Formula & Symmetry & System & Theory & Remark & Conduction band minimum below the vacuum level [eV] & measured \\
\hline
CaMg$_{2}$Bi$_{2}$(0001) slab & P-3m1, no. 164 & 7.6 Å slab & PBEsol+D3(BJ) & - & 3.19 & - \\
SrSO3 & P21/m & (010) surface, 13.1 Å film & DFT (PBEsol) & - & 2.02 & - \\
3C-SiC & F-43m & (110) surface, 13.9 Å film, hydrogen-capped & DFT (PBE) & - & 3.39 & - \\
HfZrO4 & Pc & (010) surface, 15.1 Å film & DFT-LDA & - & 3.82 & - \\
HfPt3S3Se5 & - & sheet & WC & doubtful & 4.81 & - \\
GaAl$_{2}$P$_{3}$(11-20) slab & P3m1, no. 156 & 5.8 Å slab & WC & - & 5.20 & - \\
Ga2AlP2As & I-4m2 & (100) surface, 7.8 Å film & DFT (r2SCAN) & - & 4.16 & - \\
PbBr2 & R-3m & sheet, 3 layers & DFT-LDA & - & 4.68 & - \\
wurtzite MgO(11-20) slab & P6$_{3}$mc, no. 186 & 13.2 Å slab & DFT-LDA & - & 2.91 & MgO (Fm-3m): electron affinity 1 eV \\
AuAgI2 & R3m & (11-20) surface, 9.1 Å film & DFT (PBE) & doubtful: the cells may differ in a second way, such as a distortion that only some of them made, so their differences needn't come from the stated change & 3.77 & - \\
1T-HfSe$_{2}$ & - & nanosheet, 4 ML & DFT-LDA & - & 5.37 & - \\
BiSbTeSe$_{2}$ & - & nanosheet & RPBE & doubtful & 4.84 & - \\
AlAs(110) slab & - & 8.0 Å slab & revPBE+D3(BJ) & - & 4.21 & AlAs (F-43m): electron affinity 3.5 eV (approximate value) \\
InTeI & P21/c & sheet, 2 layers & revPBE+D3(BJ) & - & 4.44 & - \\
tetragonal HfO$_{2}$(100) slab & - & 5.3 Å slab & PBE0@PBE & - & 1.24 & HfO2 (phase not stated): electron affinity 2.5 eV \\
Ga$_{3}$AlP$_{3}$As(11-20) slab & R3m, no. 160 & 5.8 Å slab & DFT (PBEsol) & - & 5.09 & - \\